* bismuth scandate (BiScO3) (Pmm2): DFT-PBE density 6.534 g/cm³, mean distance to the nearest neighbour 2.158 Å, lattice constant a 3.332 Å, lattice constant b 4.089 Å, lattice constant c 5.632 Å, mean distance from the Bi site to its 6 nearest neighbours 2.462 Å